formula; space group; functional; remark; result
P4_2/mnm nickel fluoride (100)/P4_2/mnm titanium dioxide (100) interface; -; r²SCAN+rVV10 with HSE06 band edges; -; "valence-band offset (NiF2 minus TiO2) -0.685 eV; conduction-band offset (NiF2 minus TiO2) 1.93 eV"
rhombohedral Sb2Se3; R-3m; r²SCAN+rVV10; -; total magnetic moment per atom 0.0 μB per atom
film of Im-3m vanadium(100) on Pnnm ruthenium diantimonide (101); -; r²SCAN+rVV10; this method failed a lab check: work of separation; work of separation per unit area 3.74 J m⁻²
Pm-3m CoGa(110) on a F-43m boron nitride (110) substrate; -; r²SCAN+rVV10 with HSE06 band edges; this method failed a lab check: a barrier's change between two metals on one substrate; "n-type Schottky barrier 3.05 eV; p-type Schottky barrier 2.74 eV"